First-principles data

the reaction CHCHCHCC* → CHCHCH* + C2* on Si-terminated CoSi2(111) precovered with 16.1 Si per nm² (1.12 nm² cell) was studied in r²SCAN+rVV10//rev-vdW-DF2 (remark: the same calculation in rev-vdW-DF2 missed its lab check on clean surfaces' barriers; the surface itself rearranges), where its E_a from the adsorbed reactant equals 1.78 eV and its ΔE_a,app (covered − clean), with gas-phase reference states equals 1.22 eV. Within DD-RSH-CAM, Pt on C's site in 3C-SiC (F-43m) (remark: a charge may not be stable) is found to have a zero-phonon line for hole capture in charge state +1 of 1.97 eV, a relaxation energy for hole capture in charge state +1 of 0.38 eV, an average phonon energy for hole capture in charge state +1 of 56 meV, a ΔE_b (classical, nonradiative hole capture, q = +1) of 1.64 eV, an emission peak energy for radiative hole capture in charge state +1 of 1.58 eV and a luminescence band width at 300 K for capture of a hole by the defect with charge +1 of 0.39 eV. Within RPBE, regular Si–O bond near the interface between amorphous InGaZnO4 and amorphous SiO2 on top of it (0.1 Å into the amorphous InGaZnO4 from interface 2, total charge 0, reaction: Si-O + HF → Si-F + H-O) (remark: one path at one site in one model; may include a change elsewhere in the stack; not checked against measurements) is found to have a forward activation energy of 1.24 eV, a reverse barrier of 1.03 eV and a ΔE_rxn of 0.21 eV. An ordered monolayer of the phosphonic acid C12H11O3P (R-PO(OH)2 → RPO3H* + ½ H2, R = biphenyl-4-yl) on clean Cu(111) single-crystal surface was studied in optB88-vdW on rev-vdW-DF2 geometries (remark: not checked against measurements; a small difference, which magnifies errors), where its reaction energy ΔE_r per molecule inserted into the monolayer (from 3.64 to 4.55 molecules/nm², negative if downhill) equals -2.0 eV and its reaction energy ΔE_r per molecule inserted into the monolayer (from 4.55 to 5.21 molecules/nm², negative if downhill) equals 2.7 eV. SiCl4 adsorbate on the clean (110) face of rutile-structured SnO2 (coverage 0.78 per nm², reacted: split into SiCl3 (on O and Sn) and Cl (on Sn), 1 Si-Cl bond opened) was studied in rev-vdW-DF2//r²SCAN+rVV10 (remark: not checked against measurements; depends on the slab's thickness; other products may be lower), where its energy of reactive adsorption from the gas phase, negative for exothermic adsorption equals -2.41 eV. Cu on Ge's site in GeSi3 (P-4m2) (an ordered alloy) was studied in DFT-r2SCAN, where its d_min(Cu–Si), q = 0 equals 2.30 Å, its Cu dopant offset from the lattice site at q = 0 equals 0.01 Å, its d_min(Cu–Si), q = -1 equals 2.26 Å, its Cu dopant offset from the lattice site at q = -1 equals 0.07 Å, its d_min(Cu–Si), q = -2 equals 2.25 Å and its Cu dopant offset from the lattice site at q = -2 equals 0.04 Å. Within scalar-relativistic r²SCAN, a pair of neutral He and Xe atoms in vacuum (most stable electronic state found, E = 0 for the dissociated atoms) (remark: this method missed its lab check on noble gases' repulsion below 80 eV) is found to have a V(r = 0.35 Å) of 659.9 eV, a V(r = 0.4 Å) of 479.6 eV, a V(r = 0.45 Å) of 360.7 eV, a V(r = 0.5 Å) of 277.9 eV, a V(r = 0.6 Å) of 171.0 eV and a V(r = 0.7 Å) of 108.0 eV. Within r²SCAN-D4//ωB97X-D3(BJ), the gas-phase dissociative ionization e⁻ + Mo(NtBu)(NMe2) → Mo(NtBu)⁺ + NMe2 + 2 e⁻ (remark: not checked against measurements) is found to have a 0 K thermochemical threshold energy of 9.33 eV. Within DFT-PBEsol, the Ruddlesden–Popper (RP) compound Ba2TiO4 ((001) film at 0% biaxial strain, space group Fmm2) (remark: not checked against measurements) is found to have a lowest optical phonon frequency at q = 0 (28-atom cell, no non-analytic correction) of 48 cm⁻¹ and a maximum optical phonon frequency at Γ (28-atom cell, LO–TO splitting neglected) of 728 cm⁻¹. Within r²SCAN+rVV10, one HCl molecule in SiO2 with an amorphous structure (remark: not checked against measurements; a learned potential made the glass) is found to have an insertion energy at the most favorable site (from the gas phase, negative when bound, median across 5 cells) of -0.46 eV and a ZPE-corrected solution energy at the most stable site (relative to the free gas, negative if bound, median of 5 cells) of -0.40 eV. F on Si's site at the stacking fault on (001) in TiSi2 (Fddd) (with a shift of 1/4[110], axes b < a < c) was studied in PBEsol on r²SCAN geometries (remark: not checked against measurements; a lower structure may be missing), where its segregation energy at the site closest to the fault plane (negative = bound) equals -0.218 eV. A suspended (0001)-oriented film, 0.64 nm in thickness, of elemental ruthenium (Ru) (P6_3/mmc) (3-layer slab) was studied in DFT-r2SCAN (remark: not checked against measurements), where its formation energy per atom relative to the parent bulk crystal at 0 K equals 0.721 eV/atom and its (E − E_bulk)/A at 0 K (A the nominal surface area) equals 2.73 J/m^2. antipolar orthorhombic (Pbca) HfO2 with Al on 6.25% of the cation sites and compensating vacancies on 1.56% of the O sites, with the dopants filling adjacent cation planes in turn, normal to the polar phase's c axis (stress-free, Hf30Al2O63 cell) was studied in r²SCAN+rVV10, where its effective coordination number of Al equals 5.3, its d_mean(Al), bond length equals 1.942 Å, its effective coordination number of Hf equals 6.8, its d_mean(Hf), bond length equals 2.130 Å, its effective coordination number of O equals 3.4 and its d_mean(O), bond length equals 2.115 Å. An O atom (bonded to 2 Ga and 1 Zn; 2.52 Å from the defect) at interstitial H (charge -1; as H on metal; nearest metals Ga at 1.6 Å, Zn at 1.8 Å, Ga at 3.0 Å, Ga at 3.3 Å and Zn at 3.4 Å) in amorphous mixed oxide of indium, gallium and zinc in the atomic proportions 1:3:2 was studied in HSE06 on r²SCAN geometries (remark: such values missed their lab check; a learned potential made the glass; usually not the lowest form at this charge), where its ¹⁷O quadrupolar coupling constant C_Q equals 5.08 MHz. The etch step (*Ge)GeF3 + HF(g) + HF(g) → *GeH + GeF4(g) + HF(g) (HF breaking the last Ge-Ge back bond, with a second HF as the proton's relay; once the site has reacted with 2 HF) on hydrogen-passivated Ge(100)-2×1 surface with one hydrogen atom on each dimer atom (cell area 1.28 nm²) was studied in r²SCAN+rVV10 (remark: other bonds change too; the saddle covers only part of the step), where its lower limit of the transition-state imaginary vibrational frequency equals 722 cm⁻¹. The carbon-nitrogen pair (C_O–N_O) in corundum (aluminum(III) oxide) (C1 geometry, q = -1) was studied in HSE06 at r²SCAN's lattice, where its length of the defect's C-N bond equals 1.767 Å and its mean separation of the defect's nitrogen atom from 2 neighbouring aluminum atoms equals 1.849 Å. An interstitial chlorine atom (Cl_i) in nickel monosilicide (NiSi) (Pnma) (most stable site, Cl takes a site of Si and pushes that atom out, Cl next to 6 Ni and 3 Si, one Si atom moved from its own site to a site of Ni, host Ni displaced off the lattice sites) was studied in DFT-r2SCAN (remark: rough, from a coarse k-mesh), where its trace of the relaxation volume tensor equals 24.7 Å³. Within r²SCAN+rVV10, the reaction Ru(EtCp)2 → C14H17Ru* + H* (by C-H scission, on the surface's metal atoms; Ru(EtCp)2 = bis(ethylcyclopentadienyl)ruthenium) on bare TiN(100) (1.16 nm² cell) (remark: this method missed its lab check on barriers; crowded by its periodic images) is found to have an energy of the transition state with respect to the separated reactants of 0.33 eV. Within DFT-r2SCAN, a defect of charge +2 consisting of holes self-trapped as a peroxide in an amorphous oxide of indium, gallium and zinc in the atomic ratio 5:1:3 (on atoms within a few Å of an O site at the top of the valence band, originally bonded to Zn at 1.90 Å, Zn at 1.94 Å, Zn at 1.95 Å, In at 2.64 Å, Fermi level at the conduction band minimum, against the perfect film) (remark: a learned potential made the glass; not checked against measurements, and a related check on crystals missed; one site in one model) is found to have a defect formation energy, q = +2 of 1.91 eV. Platinum substituting for hafnium (Pt_Hf) in hafnium zirconate (HfZrO4) (Pc) (μ_tot(q = 0) = 0 μB, μ_tot(q = -1) = 1 μB) was studied in HISS, where its mass-weighted structural difference ΔQ = (Σ m_i ΔR_i²)^½ between charge states 0 and -1 equals 4.18 amu^½ Å and its maximum atomic displacement between charge states 0 and -1 equals 0.51 Å. CHCHCC_ads on molybdenum (110) was studied in rev-vdW-DF2, where its q_Bader(ads) equals -1.85 e, its work function change upon adsorption at one adsorbate per 1.12 nm² equals -0.16 eV and its harmonic ν_max of the adsorbate equals 3019 cm⁻¹. the gas-phase dissociative ionization e⁻ + GaMe2(OSiMe3) → GaMe(OSiMe3) + CH3⁺ + 2 e⁻ was studied in B2GP-PLYP-D3(BJ)//ωB97X-D3(BJ) (remark: not checked against measurements), where its 0 K thermochemical threshold energy equals 12.90 eV. wurtzite Al0.75Sc0.25N doped with 8.33% Ga on the cation sites (cell and ions relaxed to zero stress, single Al32Sc12Ga4N48 SQS cell) was studied in DFT-r2SCAN, where its v_L along c at constant D equals 9.09 km/s. a free-standing (110) slab of cubic (Fm-3m) ZrO2 with 3 cation layers (no adsorbates, symmetry imposed) was studied in one-shot HSE06 on r²SCAN+rVV10 orbitals and geometries (remark: this method missed its lab check; keeps its phase only while its symmetry is held; the k-mesh can miss a band edge), where its ionisation energy I from bulk E_v (mean of top and bottom faces) equals 6.31 eV.